| Formula | Space group | Case | Functional | Remark | Result |
|---|---|---|---|---|---|
| amorphous SiCN:H with a hydrogen content of 39 at.% (simulation cell Si36N22C28H54) | - | one N2 molecule, at the limiting aperture of a single model cell, centered 1.78 Å from the closest atom of the undeformed glass, with a nearest contact of 2.41 Å from diffusant N to network H | rev-vdW-DF2 on r2SCAN+rVV10 geometries | not checked against measurements; the glass is a bond-switching model; the top is approximate, as no saddle converged | overall permeation barrier along the optimal minimum-energy path (MEP) through the glass, referenced to the isolated gas species 0.16 eV; E_a for diffusion (highest transition state on the easiest route through the glass vs. the most stable site) 0.42 eV |
| an isolated pair of neutral Ag and Au atoms | - | lowest electronic state found | scalar-relativistic r2SCAN | - | HOMO eigenvalue at an interatomic distance of 0.4 Å -4.33 eV; HOMO eigenvalue at an interatomic distance of 0.45 Å -5.08 eV; HOMO eigenvalue at an interatomic distance of 0.5 Å -6.14 eV; HOMO eigenvalue at an interatomic distance of 0.6 Å -5.92 eV; HOMO eigenvalue at an interatomic distance of 0.7 Å -6.18 eV; HOMO eigenvalue at an interatomic distance of 0.8 Å -6.38 eV |
| elementary step NH3* + * → NH2* + H* on Ru(0001) | - | - | RPBE//rev-vdW-DF2 | - | forward barrier E_a,fwd, referenced to the adsorbed reactant 1.36 eV; apparent activation barrier, referenced to the gas-phase reactant 0.72 eV |
| ZrO2 + 12.5 at.% Al (cation basis), orthorhombic Pbca, antipolar, with 3.12% of O sites empty to balance the dopant charge | - | σ = 0, single SQS configuration, Zr28Al4O62 | r2SCAN+rVV10 | not checked against measurements; the polar phase is strongly distorted | ΔE relative to the polar Pca2_1 phase 36.6 meV per formula unit |
| isolated neutral B–W atom pair | - | lowest state found, V(r)/(Z_1Z_2e²/4πε_0r) | scalar-relativistic r2SCAN | not checked against measurements; lacks spin-orbit coupling, which matters here | screening function of the repulsive pair potential at 1.3 Å 0.00164; screening function of the repulsive pair potential at 1.4 Å 0.000675; screening function of the repulsive pair potential at 1.5 Å -2.63e-07; screening function of the repulsive pair potential at 1.6 Å -0.000464; screening function of the repulsive pair potential at 1.8 Å -0.000938 |
| reaction cod* → cyclo[CH2CH2CHCHCH2CHCHCH]* + H* on Si-terminated PtSi(011) (axes b < a < c) | - | cod: 1,5-cyclooctadiene | harmonic transition-state theory on r2SCAN+rVV10//rev-vdW-DF2 | the same calculation in rev-vdW-DF2 missed its lab check on barriers | decadic logarithm of the forward rate coefficient in s⁻¹ at 200 °C 2.0; decadic logarithm of the forward rate coefficient in s⁻¹ at 300 °C 3.8; decadic logarithm of the forward rate coefficient in s⁻¹ at 400 °C 5.1; log10 γ at 300 °C, γ = reaction probability per gas-surface collision 0.0 |
| a-InGaZnO (In:Ga:Zn = 2:1:2) | - | Zn atom (bonded to 4 O; 2.49 Å from the defect) at interstitial H (charge +1; as a hydroxyl; nearest metals Zn at 2.5 Å, Zn at 2.5 Å, Zn at 2.5 Å, In at 2.6 Å and In at 2.7 Å) | DFT (r2SCAN) | such values missed their lab check; a learned potential made the glass; the structure isn't a minimum in HSE06 | electric quadrupole interaction constant C_Q(⁶⁷Zn) -10.8 MHz; asymmetry parameter η of the electric field gradient tensor 0.71 |
| second transition state in the aqueous cleavage of the Si-O bond of SiF3-OSi(OH)3 (a cluster model of SiO2) by OH⁻ with N(CH3)4⁺ | - | 3 further explicit waters, etchant at 1 mol/L, its parts already together, associative path; at this point: Si-O forms | ωB97M-V/SMD//B3LYP-D4 | - | Wiberg bond index (WBI) for the Si-O bond to the departing group 0.61; IAO-derived charge of the silicon center 1.98 e; q_IAO(leaving O) -1.04 e; Wiberg index of the developing Si···O bond 0.05 |
| silicon (Si) | Fd-3m | brittle cleavage parallel to the (311) crystallographic plane, fracture between adjacent planes of atoms initially 0.41 Å apart | r2SCAN+rVV10 on r2SCAN geometries | not checked against measurements | relaxed work of separation W_sep in the 1×1 surface cell (both surfaces combined) 3.82 J/m²; rigid decohesion energy (sum over both surfaces, no relaxation) 4.83 J/m²; σ_max of the rigid traction–separation curve (estimated at the r²SCAN peak position) 29.7 GPa |
| MoOF4 | P21/c | - | rev-vdW-DF2 | not checked against measurements; has imaginary modes | Gibbs free energy of formation at 200 °C in the harmonic approximation, from solid Mo, O2 gas at 1 bar and F2 gas at 1 bar -2.192 eV per atom; Gibbs free energy of formation at 300 °C in the harmonic approximation, from solid Mo, O2 gas at 1 bar and F2 gas at 1 bar -2.129 eV per atom; Gibbs free energy of formation at 400 °C in the harmonic approximation, from solid Mo, O2 gas at 1 bar and F2 gas at 1 bar -2.067 eV per atom |
| a-Al2O3 with OH coverage of 7.2 nm⁻² | - | Al atom (bonded to 3 C, and to O of the surface) of intact adsorbed AlMe3, θ = 0.90 nm⁻² | HSE06 ΔSCF on r2SCAN+rVV10 geometries | not checked against measurements; one small patch, and a learned potential made the glass; the surface is metastable, as it has a lower form; at best metastable, as a reacted form is lower; a bond of the surface opens | E_B(Al 2p3/2) − E_B(Al 2p3/2, Al bonded to 3 C in gaseous AlMe3) -2.38 eV |
| vacancy-compensated Ba-doped Pca2₁ ZrO2, Ba on 3.12% of cation sites and vacancies on 1.56% of O sites | - | (111) film, -1% biaxial strain, one Zr31BaO63 SQS, lowest-barrier unconstrained switching path found, 32 f.u. | DFT-PBEsol | not checked against measurements | ferroelectric switching barrier 31.8 meV per formula unit |